Calculated properties

[DFT (r2SCAN)] Si2CGe in P-4m2, -3% uniaxial strain along [100]: density of states within about 0.2 eV of the Fermi energy = 0.157 states/eV per atom, mean carrier speed at the Fermi energy = 7.190 10⁵ m/s
[DFT-PBEsol] BNbO4 in I4_1/amd: m_e* = 5.46 m₀